Simulation summary

## S segregated at the Σ5 (210)[001] symmetric tilt grain boundary in fcc Ir, X_Ir substitutional at the GB, distance to GB plane 0.8 Å, one X atom per 0.83 nm²
r²SCAN results
remark: this method missed its lab check; the solute relaxes over 1 Å off that site
segregation energy from substitutional solution in bulk iridium (negative when the solute is bound): -1.99 eV